Computed values

A fluorine-for-oxygen substitution (F_O) in pyrite-type IrO₂ (6.25% F doping) was studied in DFT (r2SCAN), where its electronic DOS in a window of about ±0.4 eV centered on the Fermi energy equals 0.600 states/eV per atom.
A neutral zirconium vacancy (V_Zr) (next to 2 Ni and 10 Si) in NiZr₂Si₃ (Fmmm) (24 atoms per supercell) was studied in BLYP, where its electronic DOS in a window of about ±0.4 eV centered on the Fermi energy equals 0.389 states/eV per atom.